CaHfV2O8 [I-4m2] | r2SCAN (remark: without LO-TO splitting) | top zone-centre optical mode 925 1/cm
perovskite YRuO₃ | PBEsol+U (remark: without LO-TO splitting) | top zone-centre optical mode 659 1/cm
monoclinic TlVO₂(SO₄)·3H₂O [P2₁] | r2SCAN (remark: without LO-TO splitting) | top zone-centre optical mode 3672 1/cm
Ta2B [I4/mcm] | r2SCAN (remark: has imaginary modes; without LO-TO splitting) | top zone-centre optical mode 571 1/cm
GeV3O9 [Cc] | r²SCAN+U (remark: without LO-TO splitting) | top zone-centre optical mode 1019 1/cm
orthorhombic strontium zinc bismuth antimonide Sr₂ZnBiSb [Cmc2₁] | r²SCAN+rVV10 (remark: without LO-TO splitting) | top zone-centre optical mode 158 1/cm
β-titanium tribromide | r²SCAN+U+rVV10 (remark: without LO-TO splitting) | top zone-centre optical mode 291 1/cm
AgInZrS4 [Imma] | r2SCAN (remark: without LO-TO splitting) | top zone-centre optical mode 355 1/cm
tetragonal potassium ozonide [I4/mcm] | r2SCAN (remark: without LO-TO splitting) | top zone-centre optical mode 1084 1/cm
double perovskite LiNd₂OsO₆ | r2SCAN (remark: without LO-TO splitting) | top zone-centre optical mode 707 1/cm
orthorhombic ordered Hg₀.₇₅Cd₀.₂₅S [Pmn2₁] | r²SCAN+rVV10 (remark: without LO-TO splitting) | top zone-centre optical mode 294 1/cm
orthorhombic Li₃AlBi₂ intermetallic [Ibam] | r2SCAN (remark: without LO-TO splitting) | top zone-centre optical mode 370 1/cm
tetragonal lithium cadmium zirconium fluoride Li₂CdZrF₈ [I-4] | r2SCAN (remark: without LO-TO splitting) | top zone-centre optical mode 525 1/cm
orthorhombic Y₂Se₂S [Cmcm] | r2SCAN (remark: without LO-TO splitting) | top zone-centre optical mode 321 1/cm
monoclinic yttrium manganese palladium oxide Y₂MnPdO₆ [P2₁/c] | r²SCAN+U (remark: without LO-TO splitting) | top zone-centre optical mode 547 1/cm
FeSi2 [Fm-3m] | r2SCAN (remark: has imaginary modes; without LO-TO splitting) | top zone-centre optical mode 330 1/cm
monoclinic chromium vanadium sulfide CrV₂S₆ [P2/c] | r²SCAN+rVV10 (remark: without LO-TO splitting) | top zone-centre optical mode 441 1/cm
hexagonal holmium cobalt boride HoCo₃B₂ [P6/mmm] | r2SCAN (remark: without LO-TO splitting) | top zone-centre optical mode 612 1/cm
monoclinic titanium vanadium carbide Ti₅VC₆ [C2/m] | r2SCAN (remark: without LO-TO splitting) | top zone-centre optical mode 749 1/cm
monoclinic Sr₂InSbO₆ [C2/m] | r2SCAN (remark: has imaginary modes; without LO-TO splitting) | top zone-centre optical mode 754 1/cm
trigonal TlSb(AsO₄)₂ [P-3] | r2SCAN (remark: without LO-TO splitting) | top zone-centre optical mode 966 1/cm
triclinic lithium niobium oxide Li₈NbO₆ [P-1] | r2SCAN (remark: without LO-TO splitting) | top zone-centre optical mode 687 1/cm
melilite-type Y₂Be₂GeO₇ | r2SCAN (remark: without LO-TO splitting) | top zone-centre optical mode 977 1/cm
MgGe(PO4)2 [C2/m] | r2SCAN (remark: without LO-TO splitting) | top zone-centre optical mode 1250 1/cm
monoclinic Ca₂YSbO₆ [Pc] | r2SCAN (remark: without LO-TO splitting) | top zone-centre optical mode 692 1/cm
Sr2CuF8 [C2/m] | r2SCAN (remark: has imaginary modes; without LO-TO splitting) | top zone-centre optical mode 661 1/cm
monoclinic silver rhodium fluoride AgRhF₅ [C2/c] | PBEsol+U (remark: without LO-TO splitting) | top zone-centre optical mode 619 1/cm
orthorhombic CsFePO₄·6H₂O [Imm2] | r²SCAN+U (remark: has imaginary modes; without LO-TO splitting) | top zone-centre optical mode 3316 1/cm
orthorhombic dibarium ferrite [Imma] | r²SCAN+U (remark: without LO-TO splitting) | top zone-centre optical mode 805 1/cm
tetragonal ordered GaSb₀.₅P₀.₅ [P-4m2] | r²SCAN+rVV10 (remark: without LO-TO splitting) | top zone-centre optical mode 332 1/cm
rhombohedral CaTi(BO₃)₂ [R-3] | r2SCAN (remark: without LO-TO splitting) | top zone-centre optical mode 1226 1/cm
phosgenite-type lead bromocarbonate | r2SCAN (remark: without LO-TO splitting) | top zone-centre optical mode 1500 1/cm